Simulation summary

| compound | symmetry | case | functional | remark | result |
|---|---|---|---|---|---|
| hexagonal perovskite Ba5Ta4O15 | - | uniaxial strain ε = -0.8% along [1-100] | r2SCAN | - | minimum optical phonon frequency ω_min at the Γ point (imaginary modes negative) 65.76 1/cm |
| tetragonal In2AlN3 | I-4m2 | - | PBEsol | - | calculated E_g^dir 0.464 eV |
| monoclinic Li2InAlS2Se2 | C2 | - | PET-OMat-S (machine-learned potential) | without LO-TO splitting | highest optical phonon frequency at Γ 410 1/cm |
| monoclinic PbGeSi | C2/m | - | HSE06 | doubtful: it includes the strain energy of another functional's geometry | ΔH_f 0.3 eV per atom |
| trigonal BaSrCu2Si2 | P-3m1 | - | r2SCAN+SOC | - | ΔH_f -0.3 eV per atom |
| orthorhombic YSc2GaN4 | Pmm2 | - | r2SCAN | - | harmonic mean of the directional hole effective masses 1.500 m_0 |
| rhombohedral AuLiF6 | R-3 | - | r2SCAN+SOC | - | ΔH_f -1.7 eV per atom |
| Ta3Te4 | P63/m | - | PBEsol | - | DOS near E_F (about ±0.4 eV) 0.387 states/eV per atom; G_VRH 47.41 GPa; aggregate Young's modulus Y (VRH) 116.8 GPa; C11 112.8 GPa; C12 36.19 GPa; C13 54.19 GPa |
| hexagonal CaAlAsO | P6_3mc | - | r2SCAN | - | volume 19 Å3/atom |
| Y2La2ON3 | Pm | - | HSE06 | - | volume 16 Å3/atom |
| monoclinic BaSrBiSbO6 | Cm | - | r2SCAN+D3(BJ)-ATM | - | minimum optical phonon frequency ω_min at the Γ point (imaginary modes negative) 36.63 1/cm; mean high-frequency relative permittivity 4.760; directionally averaged long-wavelength refractive index 2.182 |
| rhombohedral HgO | R3m | - | r2SCAN | without LO-TO splitting | highest optical phonon frequency at Γ 290 1/cm |
| tetragonal CoMn8 | I4/mmm | - | PET-OMat-S (machine-learned potential) | not the ground state | C44 138.0 GPa; VRH Poisson's ratio 0.175; polycrystalline P-wave velocity 5.007 km s⁻¹; polycrystalline transverse sound velocity 3.142 km s⁻¹; Debye temperature Θ_D from the average sound velocity 461.3 K |
| triclinic Ge3Se4O2 | P1 | -2.4% biaxial strain parallel to (010) | HSE06 | - | calculated E_g^dir 2.453 eV |
| tetragonal VGeSi | I4mm | - | PBEsol | - | volume 13 Å3/atom |
| SnSi3 | Cm | on the lattice of GeSi3 | PBEsol | without LO-TO splitting | highest optical phonon frequency at Γ 560 1/cm |
| Ta2SiC | Immm | - | LDA | doubtful: it includes the strain energy of another functional's geometry | ΔH_f -0.2 eV per atom |
| cubic Sr2AlAsO6 | Fm-3m | - | r2SCAN | - | unit-cell parameter a 7.544 Å; ρ 5.774 g/cc; average nearest-neighbour interatomic distance 2.018 Å; minimum first-shell distance around Sr 2.667 Å; longest center-to-vertex distance in the Sr coordination polyhedron 2.667 Å |
| cubic MgRhAgGa | F-43m | - | LDA | - | DOS near E_F (about ±0.2 eV) 0.443 states/eV per atom; average band velocity magnitude at E_F 7.378 10⁵ m/s |
| tetragonal HfZr2Pd | P4/mmm | - | PET-OMat-S (machine-learned potential) | - | C44 64.34 GPa; VRH Poisson's ratio 0.343; polycrystalline P-wave velocity 4.198 km s⁻¹; polycrystalline transverse sound velocity 2.052 km s⁻¹; Debye temperature Θ_D from the average sound velocity 250.4 K |
| cubic Ni3AgN | Pm-3m | - | LDA | - | volume 10 Å3/atom |
| tetragonal Sr3LaFe4C4 | I4mm | - | HSE06 | - | ΔH_f 0.4 eV per atom |
| CoPt4 | I4/m | - | HSEsol | - | net magnetization 0.8 Bohr magnetons per atom |
| hexagonal Au2Al | P6_3/mmc | - | MS-B86bl | - | DOS near E_F (about ±0.2 eV) 0.284 states/eV per atom |
| rhombohedral In2Al3N5 | R3m | - | CHGNet 0.3.0 (machine-learned potential) | - | volume 13 Å3/atom |
| rhombohedral ZnHgTi2O6 | R3 | uniaxial strain ε = -1.2% along [0001] | LDA | - | volume 11 Å3/atom |
| monoclinic YHOSe | P2_1/m | -4.5% biaxial strain parallel to (001) | HSE06 | - | volume 16 Å3/atom |
| monoclinic SrO2 | C2/c | -2.25% biaxial strain parallel to (001) | r2SCAN | - | minimum optical phonon frequency ω_min at the Γ point (imaginary modes negative) 107.0 1/cm |
| tetragonal Sn3Ge5 | P-4m2 | +0.75% biaxial strain parallel to (110) | PET-MAD-S 1.6 (machine-learned potential) | - | energy relative to the unstrained structure 0.654 meV atom⁻¹; direction-averaged in-plane stress σ_ip (positive for tension) 0.534 GPa |
| Y3Au2In | P4/mmm | +1% biaxial strain in the (100) plane | PET-OMat-S (machine-learned potential) | - | energy relative to the unstrained structure 1.508 meV atom⁻¹; direction-averaged in-plane stress σ_ip (positive for tension) 0.969 GPa |
| rhombohedral Cu2TeI6 | R-3 | - | r2SCAN+D3(BJ) | - | maximum phonon frequency at Γ (simulation cell) 184.6 1/cm |
| L12 TiCo3 | Pm-3m | +1.5% biaxial strain in the (001) plane | LDA (VWN) | - | calculated bandgap energy 0.0 eV |